When ZnCoSi2O6 (010) (C2/c) is calculated with r²SCAN+U, the ΔE_H* (anion site) is 0.81 eV.
When the (001) surface of Sr2Co4GaSi3 (P4mm) is calculated with r2SCAN meta-GGA, the r²SCAN adsorption energy E_ads of molecularly adsorbed H2 is -0.11 eV.
When TbAl2Si2 (P-3m1) is calculated with r2SCAN meta-GGA, the modulus of elasticity in shear is 47 GPa and the Young modulus is 118 GPa.
We ran r2SCAN meta-GGA on BaCa7Ta12O38 (0001) (R3) and found that its surface energy γ is 0.91 J/m².
When CaSn2F6 (P2_1/c) is calculated with r²SCAN+rVV10, the modulus of elasticity in shear is 17 GPa and the Young modulus is 44 GPa.
We ran r²SCAN+rVV10 on Zr6NiGa2 (P-62m) and found that its mass density is 6.96 g cm⁻³, its energy relative to competing phases is 13 meV atom⁻¹, its cohesive energy E_c is 5.66 eV/atom and its electronic density of states at the Fermi level N(E_F) is 1.06 per eV per atom.
In experiments on ThAl2 (P6/mmm), the density is 6.84 g/cm³ (AlB2 type, powder, experimental density). When AlB2-type ThAl2 is calculated with DFT-LDA, the mass density is 7.08 g cm⁻³, the energy relative to competing phases is -38 meV atom⁻¹ and the electronic density of states at the Fermi level N(E_F) is 0.20 per eV per atom.
We ran r2SCAN meta-GGA on Co5Al4Ge (001) (P4/mmm) and found that its work function φ is 4.65 eV.